DFT results

| formula | case | theory | kinetic energy of the O along the normal (at 75.94 fs) [eV] | kinetic energy of the O along the normal (at 96.94 fs) [eV] | kinetic energy of the O along the normal (at 119.44 fs) [eV] | kinetic energy of the O along the normal (at 140.44 fs) [eV] |
|---|---|---|---|---|---|---|
| α-cristobalite SiO2(101) with 4.9 OCH3 per nm² | recoil ejection of O from the surface, kick along the outward normal to the O atom, which has 2 O-Si bonds to the surface and lies 3.31 Å below the highest atom, 1.63 nm² cell at 0 K, one trajectory after a recoil of 12.02 eV | r²SCAN molecular dynamics | 0.49 | 0.46 | 0.46 | 0.45 |